Calculated properties

ZnAsS3 [C2/m], +1.5% biaxial strain in the (001) plane by PET-MAD-S 1.6+D3(BJ) (machine-learned potential) → strain energy per atom 4.150 meV atom⁻¹, mean in-plane normal stress in the tension-positive convention 2.088 GPa
Al4NP2Sb [P-4m2], -0.8% biaxial strain in the (110) plane by r²SCAN → strain energy per atom 1.217 meV atom⁻¹, mean in-plane normal stress in the tension-positive convention -1.284 GPa
AlGaN2 [R3m, No. 160], -0.5% uniaxial deformation along [11-20] by GGA-PBEsol → strain energy per atom 0.268 meV atom⁻¹, uniaxial stress (tension positive) -1.494 GPa
argutite (germanium oxide), -1% uniaxial deformation along [110] by DFT-LDA → strain energy per atom 1.339 meV atom⁻¹, uniaxial stress (tension positive) -4.743 GPa
Mg2CdZnTe4 [P-4m2], +3% biaxial strain in the (110) plane by r²SCAN → strain energy per atom 7.631 meV atom⁻¹, mean in-plane normal stress in the tension-positive convention 1.209 GPa
Al2GaN3 [Immm, No. 71], (010) biaxial strain, ε∥ = +1.5%, ε⊥ = 0 by GGA-PBEsol → strain energy per atom 6.277 meV atom⁻¹, mean in-plane normal stress in the tension-positive convention 7.946 GPa
GaAlB2P4 [Pm], -0.8% biaxial strain in the (100) plane by MACE-MPA-0 (machine-learned potential) → strain energy per atom 1.177 meV atom⁻¹, mean in-plane normal stress in the tension-positive convention -1.496 GPa
BaFSe2Y [P4/mmm, No. 123], -3% (001) biaxial strain by r²SCAN → strain energy per atom 25.19 meV atom⁻¹, mean in-plane normal stress in the tension-positive convention -5.283 GPa
NaAgF2 [P21/m], +2% uniaxial strain along [100] by DFT-LDA → strain energy per atom 1.269 meV atom⁻¹, uniaxial stress (tension positive) 1.635 GPa
CaGe3S4 [Pm, No. 6], -1.2% (010) biaxial strain by rVV10 → strain energy per atom 1.741 meV atom⁻¹, mean in-plane normal stress in the tension-positive convention -1.062 GPa
Be2SSe [P-4m2, No. 115], +1% (100) biaxial strain by r²SCAN → strain energy per atom 1.883 meV atom⁻¹, mean in-plane normal stress in the tension-positive convention 1.977 GPa
BeS4Zn3 [P-43m, No. 215], +0.8% uniaxial deformation along [001] by PET-OMat-S (machine-learned potential) → strain energy per atom 0.299 meV atom⁻¹, uniaxial stress (tension positive) 0.605 GPa
AlO4ScZn [R3m, No. 160], +2.4% [0001] uniaxial strain, lateral dimensions fixed by rVV10 → strain energy per atom 5.395 meV atom⁻¹, uniaxial stress (tension positive) 6.570 GPa
orthorhombic tridymite (silicon dioxide) [C222_1, No. 20], -1% uniaxial deformation along [001] by MACE-MPA-0 (machine-learned potential) → strain energy per atom 0.330 meV atom⁻¹, uniaxial stress (tension positive) -0.655 GPa
RbCdYBr5Cl [P1], +2% uniaxial strain along [001], other dimensions held by MACE-MPA-0 (machine-learned potential) → strain energy per atom 0.546 meV atom⁻¹, uniaxial stress (tension positive) 0.220 GPa
open-framework elemental silicon (Si24) [Cmcm, No. 63], +0.5% (010) biaxial strain by SCAN+rVV10 → strain energy per atom 0.585 meV atom⁻¹, mean in-plane normal stress in the tension-positive convention 0.927 GPa
InGa5B2Sb8 [R3m], -3% uniaxial strain along [11-20] by r²SCAN → strain energy per atom 7.309 meV atom⁻¹, uniaxial stress (tension positive) -2.912 GPa
Ga2STe [P6_3mc, No. 186], +2.4% (0001) biaxial strain by MACE-MPA-0+D3(BJ) (machine-learned potential) → strain energy per atom 6.610 meV atom⁻¹, mean in-plane normal stress in the tension-positive convention 1.708 GPa
Ca2BiBr [R-3m], +1% uniaxial strain along [0001] by r²SCAN → strain energy per atom 0.293 meV atom⁻¹, uniaxial stress (tension positive) 0.287 GPa
As2Ga2In3P3 [Imm2, No. 44], +2% (001) biaxial strain by GAM → strain energy per atom 5.636 meV atom⁻¹, mean in-plane normal stress in the tension-positive convention 1.775 GPa
GaIn4P5 [I-4, No. 82], -4.5% [100] uniaxial strain, lateral dimensions fixed by DFT-LDA → strain energy per atom 18.13 meV atom⁻¹, uniaxial stress (tension positive) -5.554 GPa
cubic aluminium phosphide, +1% uniaxial deformation along [110] by GFN1-xTB (tight binding) → strain energy per atom 0.623 meV atom⁻¹, uniaxial stress (tension positive) 0.909 GPa
BeCd2Te3 [P3m1, No. 156], -2.4% (0001) biaxial strain by GGA-PBEsol → strain energy per atom 8.362 meV atom⁻¹, mean in-plane normal stress in the tension-positive convention -1.907 GPa
SrCuTeF [P4/nmm], +2.4% uniaxial strain along [100] by DFT-LDA → strain energy per atom 2.922 meV atom⁻¹, uniaxial stress (tension positive) 2.136 GPa
KCd2InSe4 [I-42m], +3% biaxial strain in the (001) plane, other dimensions held by GGA-PBEsol (remark: doubtful: it relaxed to a cell whose proportions differ from the given one's by over 8%) → strain energy per atom 15.50 meV atom⁻¹, mean in-plane normal stress in the tension-positive convention 2.516 GPa
Cl4Cs2RbTl [I4/mmm, No. 139], +1% uniaxial deformation along [001] by PBEsol+D3(BJ) → strain energy per atom 0.493 meV atom⁻¹, uniaxial stress (tension positive) 0.431 GPa
KRb3Sr4Bi4 [I4mm], +1.2% biaxial strain in the (001) plane by GGA-PBEsol → strain energy per atom 0.813 meV atom⁻¹, mean in-plane normal stress in the tension-positive convention 0.231 GPa
r-boron nitride [R3m, No. 160], -2% uniaxial deformation along [11-20] by r²SCAN+rVV10 → strain energy per atom 10.25 meV atom⁻¹, uniaxial stress (tension positive) -18.66 GPa
GeHgIn2Sr [I4mm, No. 107], -0.8% (110) biaxial strain by HSE → strain energy per atom 0.660 meV atom⁻¹, mean in-plane normal stress in the tension-positive convention -0.446 GPa
Rh3Sn [I4/mmm, No. 139], -3% (100) biaxial strain by SevenNet-l3i5 (machine-learned potential) → strain energy per atom 14.41 meV atom⁻¹, mean in-plane normal stress in the tension-positive convention -5.485 GPa
AsN6Sb [R3, No. 146], +0.5% uniaxial deformation along [11-20] by r²SCAN → strain energy per atom 0.066 meV atom⁻¹, uniaxial stress (tension positive) 0.392 GPa
NiPtAg2O4 [P2/m], +1.5% uniaxial strain along [010] by GGA-PBEsol → strain energy per atom 1.701 meV atom⁻¹, uniaxial stress (tension positive) 2.831 GPa